Calculated properties

compound; space group; functional; mean electronic relative permittivity
ordered Ge₀.₅Si₀.₅O₂; Cmmm, No. 65; PBE+D3; 3.860